Simulation summary

Compound; Space group; System; Theory; Remark; Result
GeSi3O8; P2/m; -1.2% uniaxial strain along [100]; PET-OMat-S (machine-learned potential); -; "energy relative to the unstrained structure 1.064 meV per atom; uniaxial stress σ (positive in tension) -3.444 GPa"
kesterite-type CZTS; -; (001) in-plane biaxial strain of +1%; DFT (PBE); -; "energy relative to the unstrained structure 0.889 meV per atom; half-trace of the in-plane stress tensor (compression negative) 0.770 GPa"
cubic cadmium sulphide; F-43m; under +4.5% shear between [001] and [110]; PBE+D3; -; "energy relative to the unstrained structure 3.996 meV per atom; τ 1.122 GPa"
CoRuSi₂; P4/mmm; (001) in-plane biaxial strain of +3%; SevenNet-l3i5 (machine-learned potential); -; "energy relative to the unstrained structure 9.927 meV per atom; half-trace of the in-plane stress tensor (compression negative) 5.438 GPa"
CuAu-I AlAs₂Ga; -; (110) in-plane biaxial strain of +3%; SevenNet-0+D3(BJ) (machine-learned potential); -; "energy relative to the unstrained structure 11.53 meV per atom; half-trace of the in-plane stress tensor (compression negative) 2.637 GPa"
SeTeZn₂; R3m; (0001) in-plane biaxial strain of -2%; DFT (PBE); -; "energy relative to the unstrained structure 7.352 meV per atom; half-trace of the in-plane stress tensor (compression negative) -2.171 GPa"
alpha-gallium arsenate; -; (10-10) in-plane biaxial strain of +1.6%; DFT (PBEsol); -; "energy relative to the unstrained structure 1.260 meV per atom; half-trace of the in-plane stress tensor (compression negative) 1.150 GPa"
CCr₂N₂Zr; I4mm; (001) in-plane biaxial strain of -2.4%; PET-OMat-S (machine-learned potential); -; "energy relative to the unstrained structure 15.10 meV per atom; half-trace of the in-plane stress tensor (compression negative) -8.985 GPa"
HfNbO₈Ti₂; Pmmm; biaxially strained by +2% in the (001) plane, cell otherwise fixed; SevenNet-0 (machine-learned potential); -; "energy relative to the unstrained structure 14.47 meV per atom; half-trace of the in-plane stress tensor (compression negative) 9.559 GPa"
MgCdZn4O6; Cm; +5.4% shear strain between [001] and [010]; MACE-MPA-0 (machine-learned potential); -; "energy relative to the unstrained structure 3.753 meV per atom; τ 1.721 GPa"
Co3Ni5Si3Ge; Pm; +1.12% shear strain between [001] and [100]; PET-OMat-S (machine-learned potential); -; "energy relative to the unstrained structure 0.291 meV per atom; τ 0.735 GPa"
Ge₂HfO₈Si; Cmmm; [010] axis strained uniaxially by +1.2%; MACE-MPA-0+D3(BJ) (machine-learned potential); -; "energy relative to the unstrained structure 2.060 meV per atom; uniaxial stress σ (positive in tension) 5.458 GPa"
SiO2; I4/mmm; +1.5% biaxial strain in the (001) plane, other dimensions held; r2SCAN meta-GGA; -; "energy relative to the unstrained structure 6.289 meV per atom; half-trace of the in-plane stress tensor (compression negative) 4.135 GPa"
Ga₂InN₃; I-4m2; (001) in-plane biaxial strain of -2%; DFT (PBEsol); -; "energy relative to the unstrained structure 7.093 meV per atom; half-trace of the in-plane stress tensor (compression negative) -4.505 GPa"
SSeW; P-6m2; (0001) in-plane biaxial strain of +1.6%; PBE+D3(BJ); -; "energy relative to the unstrained structure 7.341 meV per atom; half-trace of the in-plane stress tensor (compression negative) 3.993 GPa"
Fe3CoB4; Imm2; +0.5% uniaxial strain along [100]; MACE-MPA-0 (machine-learned potential); -; "energy relative to the unstrained structure 0.143 meV per atom; uniaxial stress σ (positive in tension) 1.213 GPa"
SeSn₃Te₂; P-3m1; (0001) in-plane biaxial strain of -0.75%; WC; -; "energy relative to the unstrained structure 0.793 meV per atom; half-trace of the in-plane stress tensor (compression negative) -0.567 GPa"
AlGa₃In₂Sb₆; Pmm2; (100) in-plane biaxial strain of +2.4%; DFT (PBEsol); doubtful; energy relative to the unstrained structure 9.722 meV per atom
LaYCu2Sb4; P4mm; +1.2% biaxial strain in the (110) plane; DFT (PBEsol); doubtful; energy relative to the unstrained structure 3.180 meV per atom
As₃GaIn₃Sb; Pmm2; biaxially strained by +2% in the (001) plane, cell otherwise fixed; r2SCAN meta-GGA; -; "energy relative to the unstrained structure 8.323 meV per atom; half-trace of the in-plane stress tensor (compression negative) 2.277 GPa"
B₄GaN₃P₂; R3m; (0001) in-plane biaxial strain of +1%; PET-OMAD-S (machine-learned potential); -; "energy relative to the unstrained structure 2.412 meV per atom; half-trace of the in-plane stress tensor (compression negative) 4.216 GPa"
Ta2Co; I4/mcm; +1% biaxial strain in the (001) plane; EAM (force field); -; "energy relative to the unstrained structure 2.670 meV per atom; half-trace of the in-plane stress tensor (compression negative) 2.733 GPa"
Mg₄NaSc; F-43m; +2.4% uniaxial deformation along [111], cell otherwise fixed; SevenNet-0 (machine-learned potential); -; "energy relative to the unstrained structure 2.350 meV per atom; uniaxial stress σ (positive in tension) 1.203 GPa"
N₂NbTa; P-6m2; (0001) in-plane biaxial strain of -2%; PET-OMAD-S (machine-learned potential); -; "energy relative to the unstrained structure 16.87 meV per atom; half-trace of the in-plane stress tensor (compression negative) -13.60 GPa"